crystal; case; functional; remark; nuclear quadrupole coupling constant C_Q of ¹⁷O [MHz]
am-InGaZnO₄; "O atom (bonded to 3 In and 1 Ga; 2.81 Å from the defect) at an O vacancy holding two H (charge 0; as two H on metals; the missing O was bonded to 2 In and 1 Zn; nearest metals In at 2.0 Å, In at 2.4 Å, Zn at 3.2 Å, Ga at 3.3 Å and Ga at 3.6 Å)"; LAK on r2SCAN geometries; "such values missed their lab check; a learned potential made the glass; the sign means little, as η is near 1"; -2.26